DFT results

- SrMgRhSn2 [P4/nmm]: r2SCAN interband imaginary permittivity ε″ at 0.5 eV 35, interband imaginary permittivity ε″ at 0.75 eV 29, interband imaginary permittivity ε″ at 1 eV 23, interband imaginary permittivity ε″ at 1.25 eV 19, interband imaginary permittivity ε″ at 1.5 eV 16, interband imaginary permittivity ε″ at 2 eV 13
- Hf3NbC4 [R-3m]: r2SCAN interband imaginary permittivity ε″ at 0.5 eV 42, interband imaginary permittivity ε″ at 0.75 eV 26, interband imaginary permittivity ε″ at 1 eV 15, interband imaginary permittivity ε″ at 1.25 eV 11, interband imaginary permittivity ε″ at 1.5 eV 9.9, interband imaginary permittivity ε″ at 2 eV 12
- Li$_4$RhH$_5$ [#139]: r2SCAN interband imaginary permittivity ε″ at 0.5 eV 8.5, interband imaginary permittivity ε″ at 0.75 eV 11, interband imaginary permittivity ε″ at 1 eV 8.0, interband imaginary permittivity ε″ at 1.25 eV 4.9, interband imaginary permittivity ε″ at 1.5 eV 3.9, interband imaginary permittivity ε″ at 2 eV 2.0
- BaAu2ZnSn [I-4m2]: r2SCAN interband imaginary permittivity ε″ at 0.5 eV 30, interband imaginary permittivity ε″ at 0.75 eV 43, interband imaginary permittivity ε″ at 1 eV 30, interband imaginary permittivity ε″ at 1.25 eV 29, interband imaginary permittivity ε″ at 1.5 eV 31, interband imaginary permittivity ε″ at 2 eV 17
- LaCu$_4$Al [#65]: r2SCAN interband imaginary permittivity ε″ at 0.5 eV 102, interband imaginary permittivity ε″ at 0.75 eV 64, interband imaginary permittivity ε″ at 1 eV 44, interband imaginary permittivity ε″ at 1.25 eV 28, interband imaginary permittivity ε″ at 1.5 eV 20, interband imaginary permittivity ε″ at 2 eV 8.5
- Ni$_8$Al$_2$Sb [#12]: r2SCAN interband imaginary permittivity ε″ at 0.5 eV 76, interband imaginary permittivity ε″ at 0.75 eV 53, interband imaginary permittivity ε″ at 1 eV 36, interband imaginary permittivity ε″ at 1.25 eV 29, interband imaginary permittivity ε″ at 1.5 eV 23, interband imaginary permittivity ε″ at 2 eV 15
- ScIr$_2$Ga [#123]: r2SCAN interband imaginary permittivity ε″ at 3 eV 18, interband imaginary permittivity ε″ at 5 eV 15
- TiMoP [#189]: r2SCAN interband imaginary permittivity ε″ at 3 eV 24, interband imaginary permittivity ε″ at 5 eV 7.5
- CoPtZn$_2$ [#225]: r2SCAN interband imaginary permittivity ε″ at 3 eV 8.1, interband imaginary permittivity ε″ at 5 eV 7.0
- Ca$_5$PtAu$_2$ [#55]: r2SCAN interband imaginary permittivity ε″ at 3 eV 2.4, interband imaginary permittivity ε″ at 5 eV 4.7
- NiZn$_3$ [#139]: r2SCAN interband imaginary permittivity ε″ at 3 eV 21, interband imaginary permittivity ε″ at 5 eV 8.3
- delta-Ni$_5$Ga$_3$: r2SCAN interband imaginary permittivity ε″ at 0.5 eV 45, interband imaginary permittivity ε″ at 0.75 eV 64, interband imaginary permittivity ε″ at 1 eV 47, interband imaginary permittivity ε″ at 1.25 eV 43, interband imaginary permittivity ε″ at 1.5 eV 33, interband imaginary permittivity ε″ at 2 eV 16
- La$_3$Pd$_2$AgIn$_3$ [#189]: r2SCAN interband imaginary permittivity ε″ at 3 eV 12, interband imaginary permittivity ε″ at 5 eV 6.5
- Hf$_5$Ni$_2$Ir [#140]: r2SCAN interband imaginary permittivity ε″ at 3 eV 16, interband imaginary permittivity ε″ at 5 eV 9.6
- TiIr$_4$Zn$_2$Ge [#123]: r2SCAN interband imaginary permittivity ε″ at 0.5 eV 39, interband imaginary permittivity ε″ at 0.75 eV 28, interband imaginary permittivity ε″ at 1 eV 20, interband imaginary permittivity ε″ at 1.25 eV 17, interband imaginary permittivity ε″ at 1.5 eV 16, interband imaginary permittivity ε″ at 2 eV 17
- La$_2$Bi$_2$TeSe [#99]: r2SCAN+rVV10 interband imaginary permittivity ε″ at 0.5 eV 15, interband imaginary permittivity ε″ at 0.75 eV 8.8, interband imaginary permittivity ε″ at 1 eV 6.1, interband imaginary permittivity ε″ at 1.25 eV 4.1, interband imaginary permittivity ε″ at 1.5 eV 3.3, interband imaginary permittivity ε″ at 2 eV 4.5
- TaFeNiAl [#216]: r2SCAN interband imaginary permittivity ε″ at 3 eV 19, interband imaginary permittivity ε″ at 5 eV 11
- Y$_8$As$_3$PS$_3$ [#166]: r2SCAN interband imaginary permittivity ε″ at 3 eV 6.0, interband imaginary permittivity ε″ at 5 eV 7.3
- silver sulphide (Ag$_2$S) [#19]: r2SCAN interband imaginary permittivity ε″ at 3 eV 13, interband imaginary permittivity ε″ at 5 eV 8.8
- Ag$_2$Zn$_8$Al$_3$ [#10]: r2SCAN interband imaginary permittivity ε″ at 0.5 eV 193, interband imaginary permittivity ε″ at 0.75 eV 127, interband imaginary permittivity ε″ at 1 eV 73, interband imaginary permittivity ε″ at 1.25 eV 42, interband imaginary permittivity ε″ at 1.5 eV 29, interband imaginary permittivity ε″ at 2 eV 25
- ZrNiRu$_2$B [#123]: r2SCAN interband imaginary permittivity ε″ at 0.5 eV 13, interband imaginary permittivity ε″ at 0.75 eV 14, interband imaginary permittivity ε″ at 1 eV 18, interband imaginary permittivity ε″ at 1.25 eV 27, interband imaginary permittivity ε″ at 1.5 eV 26, interband imaginary permittivity ε″ at 2 eV 23
- Y3Pd2Ge3 [Cmcm]: r2SCAN interband imaginary permittivity ε″ at 0.5 eV 25, interband imaginary permittivity ε″ at 0.75 eV 37, interband imaginary permittivity ε″ at 1 eV 30, interband imaginary permittivity ε″ at 1.25 eV 21, interband imaginary permittivity ε″ at 1.5 eV 19, interband imaginary permittivity ε″ at 2 eV 16
- La$_4$Pd$_3$Al [#25]: r2SCAN interband imaginary permittivity ε″ at 0.5 eV 76, interband imaginary permittivity ε″ at 0.75 eV 55, interband imaginary permittivity ε″ at 1 eV 38, interband imaginary permittivity ε″ at 1.25 eV 26, interband imaginary permittivity ε″ at 1.5 eV 20, interband imaginary permittivity ε″ at 2 eV 14
- Sr$_3$Pd$_2$ [#127]: r2SCAN interband imaginary permittivity ε″ at 3 eV 7.4, interband imaginary permittivity ε″ at 5 eV 2.7
- ZrCuAg$_2$ [#25]: r2SCAN interband imaginary permittivity ε″ at 0.5 eV 82, interband imaginary permittivity ε″ at 0.75 eV 75, interband imaginary permittivity ε″ at 1 eV 60, interband imaginary permittivity ε″ at 1.25 eV 36, interband imaginary permittivity ε″ at 1.5 eV 25, interband imaginary permittivity ε″ at 2 eV 16
- BaPt$_2$Bi$_2$ [#139]: r2SCAN+rVV10 interband imaginary permittivity ε″ at 0.5 eV 83, interband imaginary permittivity ε″ at 0.75 eV 53, interband imaginary permittivity ε″ at 1 eV 28, interband imaginary permittivity ε″ at 1.25 eV 20, interband imaginary permittivity ε″ at 1.5 eV 14, interband imaginary permittivity ε″ at 2 eV 10
- YScRh$_2$ [#225]: r2SCAN interband imaginary permittivity ε″ at 0.5 eV 83, interband imaginary permittivity ε″ at 0.75 eV 41, interband imaginary permittivity ε″ at 1 eV 32, interband imaginary permittivity ε″ at 1.25 eV 19, interband imaginary permittivity ε″ at 1.5 eV 14, interband imaginary permittivity ε″ at 2 eV 9.8
- LaMg$_4$Pt$_2$ [#136]: r2SCAN interband imaginary permittivity ε″ at 3 eV 8.2, interband imaginary permittivity ε″ at 5 eV 5.0
- Rh$_4$CuGe$_2$ [#166]: r2SCAN interband imaginary permittivity ε″ at 0.5 eV 62, interband imaginary permittivity ε″ at 0.75 eV 32, interband imaginary permittivity ε″ at 1 eV 26, interband imaginary permittivity ε″ at 1.25 eV 18, interband imaginary permittivity ε″ at 1.5 eV 15, interband imaginary permittivity ε″ at 2 eV 17
- YRhIn2 [Cmcm]: r2SCAN interband imaginary permittivity ε″ at 0.5 eV 44, interband imaginary permittivity ε″ at 0.75 eV 40, interband imaginary permittivity ε″ at 1 eV 25, interband imaginary permittivity ε″ at 1.25 eV 22, interband imaginary permittivity ε″ at 1.5 eV 17, interband imaginary permittivity ε″ at 2 eV 15
- BaMg$_2$CoH$_8$ [#164]: r2SCAN interband imaginary permittivity ε″ at 0.5 eV 14, interband imaginary permittivity ε″ at 0.75 eV 6.3, interband imaginary permittivity ε″ at 1 eV 7.5, interband imaginary permittivity ε″ at 1.25 eV 2.6, interband imaginary permittivity ε″ at 1.5 eV 1.1, interband imaginary permittivity ε″ at 2 eV 0.86
- erbium antimonide (ErSb) [#221]: r2SCAN+rVV10 interband imaginary permittivity ε″ at 0.5 eV 90, interband imaginary permittivity ε″ at 0.75 eV 41, interband imaginary permittivity ε″ at 1 eV 18, interband imaginary permittivity ε″ at 1.25 eV 9.2, interband imaginary permittivity ε″ at 1.5 eV 6.5, interband imaginary permittivity ε″ at 2 eV 5.3